r2SCAN predicts that orthorhombic gallium aluminum nitride Ga2AlN3 (space group Imm2, No. 44) has a crystallographic density D_x of 5.22 g/cm3, an E_hull (compound itself excluded from the hull) of 13 meV atom⁻¹ and an atomization energy per atom of 4.91 eV atom⁻¹.